* Hf at the symmetric [1$\bar{1}$00] tilt grain boundary with (11$\bar{2}$2) boundary plane in hcp Ru, areal solute density 1/0.95 nm⁻²: r²SCAN (remark: this method missed its lab check) segregation energy from a substitutional site in bulk Ru (negative if bound) (most stable site) -0.54 eV